DFT results

When the etch step (*Si)3Si(CH3) + HBr(g) → (*Si)2SiBr(CH3) + *SiH (HBr breaking the Si-Si back bond) on CH3-terminated Si(111) (one CH3 per top-layer Si) (A_cell = 1.15 nm²) is calculated with r2SCAN+rVV10, the length of the new Si-Br bond in the product is 2.30 Å and the length of the new Si-H bond in the product is 1.49 Å.